Calculated properties

When In5GaAl2N4Sb4 in Pm is calculated with PET-MAD-S 1.6 (machine-learned potential), the bulk modulus is 67 GPa. When CoCu3Pt4 in P4/mmm is calculated with MACE-MPA-0 (machine-learned potential), the bulk modulus is 191 GPa. We ran MACE-MPA-0 (machine-learned potential) on Mn₃Co₄Ga in I4/mmm and found that its bulk modulus is 182 GPa. When MnCo₃Pd₂Ni₂ in P-4m2 is calculated with DFT (PBEsol), the bulk modulus is 205 GPa. We ran DFT (PBEsol) on ScCrFe₂C in P4/mmm and found that its bulk modulus is 220 GPa. We ran Stillinger-Weber (force field) on HgZn₃Se₂Te₂ in Pmm2 and found that its bulk modulus is 60 GPa. We ran SevenNet-l3i5 (machine-learned potential) on Cd5Hg2Se7 in R3m and found that its bulk modulus is 44 GPa. We ran r2SCAN meta-GGA on Cs₂Ca₂PAs in P4mm (lattice fixed to that of Cs₂Sr₂PAs) and found that its bulk modulus is 13 GPa. When NaAgF₃ in Pm-3m is calculated with DFT (PBEsol), the bulk modulus is 70 GPa. When ScAuAg in P4/mmm is calculated with PET-OMAD-S (machine-learned potential), the bulk modulus is 114 GPa. We ran SevenNet-0 (machine-learned potential) on Pt₅Ni₃ in R-3m and found that its bulk modulus is 248 GPa. We ran r2SCAN meta-GGA on Ba₂UMnO₆ in Fm-3m (remark: doubtful) and found that its bulk modulus is 115 GPa. We ran SevenNet-l3i5 (machine-learned potential) on ScPt₆Ag in P4/mmm and found that its bulk modulus is 200 GPa. When LiNbO3 (R3c) is measured, the bulk modulus is 115.4 GPa (single crystal, 298 K, constant E, Reuss value from measured single-crystal elastic constants). We ran MACE-MPA-0 (machine-learned potential) on ilmenite-type LiNbO₃ in R-3 and found that its bulk modulus is 75 GPa. We ran SevenNet-0 (machine-learned potential) on Cs₂LiTiCl₆ in P-3m1 and found that its bulk modulus is 12 GPa. In the lab, InSe (rock-salt, Fm-3m) shows a bulk modulus of 51.2 GPa (high-pressure phase, extrapolated to zero pressure, powder XRD). We ran PET-MAD-S 1.6 (machine-learned potential) on rock-salt InSe in Fm-3m (at 1.5 GPa) and found that its bulk modulus is 59 GPa. When BaPtP₆ in C2/m is calculated with vdW-DF, the bulk modulus is 46 GPa. When La₂RhPdB₂N₂ in P-4m2 is calculated with PET-OMat-S (machine-learned potential), the bulk modulus is 148 GPa. When RhCuZn4 in C2/m is calculated with r2SCAN meta-GGA, the bulk modulus is 138 GPa. When Sc₆YGaN₈ in C2 is calculated with PET-OMAD-S (machine-learned potential), the bulk modulus is 193 GPa. When MoPd₃ in R-3m is calculated with DFT (PBEsol), the bulk modulus is 223 GPa. When La₂YIn₃Se₆ in C2/m is calculated with DFT (PBEsol), the bulk modulus is 40 GPa. We ran HSE06 hybrid DFT on NbAg2 in P6/mmm (on the lattice of NbCu2) and found that its bulk modulus is 406 GPa. When La₁₂Sn₃Al in P4/mmm is calculated with HSE06 hybrid DFT, the bulk modulus is 42 GPa.